Sc$_5$HfSb$_6$ in C2/m was studied in r2SCAN+rVV10, where its volume-normalised absorption cross-section of a small spherical particle in water over 400–700 nm equals 12 μm²/μm³ and its volume-normalised absorption cross-section of a small spherical particle in water over 700–1350 nm equals 5.4 μm²/μm³.
calcite LuBO3 in R-3c was studied in DFT-r2SCAN, where its electric field gradient V$_{zz}$ at Lu equals -10.5 ×10²¹ V/m², its asymmetry parameter of the electric field gradient at Lu equals 0.00, its abs(C$_Q$) for Lu equals 886 MHz, its highest-frequency Lu NQR line equals 190 MHz, its electric field gradient V$_{zz}$ at B equals 2.74 ×10²¹ V/m² and its asymmetry parameter of the electric field gradient at B equals 0.00.
Within DFT-r2SCAN, Sc$_5$NiPd$_2$ in Pbam is found to have an optical dielectric constant (real part, 633 nm) of -2.2 and an absorptive part ε$_2$ of the complex permittivity for 633 nm light of 15.
Within r2SCAN+rVV10 shifted to the HSE06 gap, InCmBr$_6$ in C2 is found to have a direct-transition absorption onset at α = 1 × 10⁴ cm⁻¹ of 3.73 eV, a calculated absorption onset relative to the band gap of 0.17 eV, a direct-transition absorption onset at α = 10 × 10⁴ cm⁻¹ of 4.14 eV, an absorption coefficient at 589 nm from direct transitions of 0.00 per μm and an ideal PCE at 0.5 μm absorber thickness (direct transitions only) of 0.6 %.
SrCuAs$_2$O$_7$ in P2$_1$/c was studied in DFT-r2SCAN, where its effective mass of holes at 3° to the a-axis equals 3.5 mₑ and its hole effective mass at 3° from the normal to the ab plane equals 29 mₑ.
W$_2$MnFe$_3$ in P6$_3$/mmc was studied in DFT-r2SCAN, where its magnetic moment on the manganese atom equals -2.97 Bohr magnetons and its magnetic moment on the iron atom equals 1.76 Bohr magnetons.
SiBiP in P3m1 was studied in r2SCAN+rVV10, where its electric field gradient V$_{zz}$ at Si equals -0.48 ×10²¹ V/m², its asymmetry parameter of the electric field gradient at Si equals 0.02, its electric field gradient V$_{zz}$ at Bi equals -33.5 ×10²¹ V/m², its asymmetry parameter of the electric field gradient at Bi equals 0.00, its abs(C$_Q$) for Bi equals 342 MHz and its highest-frequency Bi NQR line equals 57.0 MHz.
titanium arsenide (TiAs) in P6$_3$/mmc was studied in DFT-r2SCAN, where its single-crystal elastic constant C11 equals 201 GPa, its single-crystal elastic constant C12 equals 78.3 GPa, its single-crystal elastic constant C13 equals 93.3 GPa, its single-crystal elastic constant C33 equals 217 GPa and its single-crystal elastic constant C44 equals 120 GPa.
RbSb$_2$F$_7$ in P2$_1$/c was studied in r2SCAN+rVV10, where its calculated minimum direct band gap with spin-orbit coupling equals 4.75 eV.
Within r2SCAN+rVV10, C18H6Mn3O12 in P21/c is found to have an E(VB) − E(VB−1) in the spin channel of the valence-band maximum of 0.00 eV and an absolute VBM↑–VBM↓ separation of 0.68 eV.
Within DFT-r2SCAN, IrPdZn4 in C2/m is found to have a reflectivity at 450 nm of 46 %, a reflectivity at 550 nm of 54 %, a reflectivity at 633 nm of 60 % and a reflectivity at 650 nm of 61 %.
Within DFT-r2SCAN, Ba$_2$In$_3$Sn in Cm is found to have an average Bader volume per Ba atom of 30.4 Å³, an average Bader volume per In atom of 33.4 Å³ and an average Bader volume per Sn atom of 38.9 Å³.
Within DFT-r2SCAN, Rh$_4$Ge$_3$P in Pm is found to have a bulk resistivity times mean free path along the axis where the product is largest of 73.9 ×10⁻¹⁶ Ω m².
InSb2O4Cl in P4/mmm was studied in r2SCAN shifted to the HSE06 gap, where its refractive index extrapolated to infinite wavelength equals 2.29, its high-frequency dielectric constant equals 5.26, its refractive index n (λ = 589 nm) equals 2.40, its birefringence Δn at long wavelengths equals 0.106, its refractive-index anisotropy at 589 nm equals 0.092 and its direct-transition absorption onset at α = 1 × 10⁴ cm⁻¹ equals 2.72 eV.
Ba$_2$Pd$_6$Sb in C2/m was studied in DFT-r2SCAN, where its NN Pd–Sb separation equals 2.69 Å and its NN Ba–Pd separation equals 3.08 Å.
Within DFT-r2SCAN, W$_3$Al$_2$GeSi$_3$ in C2 is found to have an abs(C$_Q$) for Ge of 38.6 MHz and a highest-frequency Ge NQR line of 6.32 MHz.
ScV$_2$ in I4/mmm was studied in DFT-r2SCAN, where its optical dielectric constant (real part, 633 nm) equals 13 and its absorptive part ε$_2$ of the complex permittivity for 633 nm light equals 23.
Sr$_3$Ca$_2$Rh$_2$ in C2/m was studied in DFT-r2SCAN, where its Im ε$_{inter}$ at ħω = 3 eV equals 6.9 and its Im ε$_{inter}$ at ħω = 5 eV equals 2.7.
Within DFT-r2SCAN, ScHf$_2$Ni$_3$ in P4/mmm is found to have a bulk resistivity times mean free path along the axis where the product is largest of 25.2 ×10⁻¹⁶ Ω m².
Within DFT-r2SCAN, Ba$_8$RhAu$_4$ in R-3m (remark: metallic, and in good metals electrons carry most of the heat) is found to have a bulk modulus divided by modulus of rigidity of 2.18, a longitudinal sound velocity v$_L$ of 2.19 km/s, a transverse speed of sound of 1.17 km/s, an average acoustic velocity of 1.31 km/s, a Debye temperature θ$_D$ of 111 K and an amorphous limit of the lattice thermal conductivity of 0.20 W/m-K.
BaBiAs$_2$ in C2/m was studied in r2SCAN+rVV10, where its N(E$_F$) equals 0.11 per eV per atom.
Within DFT-r2SCAN, RuZn$_{13}$ in C2/m is found to have a partial DOS of Ru 4d states at E$_F$ per eV and Ru atom of 0.60 and a partial DOS of Zn 3d states at E$_F$ per eV and Zn atom of 0.006.
Within r2SCAN+rVV10, CsRb$_2$KBr$_4$ in P2/m is found to have a hole eff. mass (b direction) of 2.5 mₑ, a hole mass along an axis tilted 2° from [101] of 2.7 mₑ and a hole mass along an axis tilted 2° from [10−1] of 5.0 mₑ.
Within DFT-r2SCAN, Tl$_2$MnInO$_6$ in P1 is found to have a normalized volume derivative of the magnetic moment, (V/M)(dM/dV) of 0.40 and a bulk modulus of elasticity of 130 GPa.